DFT results

Within DFT (r2SCAN), BaSrPd2Ga2 (P-3m1) is found to have a V/N of 25.8 Å^3/atom.

Within DFT (r2SCAN), trigonal sodium barium platinum hydride (Na2BaPtH8) (P-3m1) is found to have a V/N of 13.1 Å^3/atom.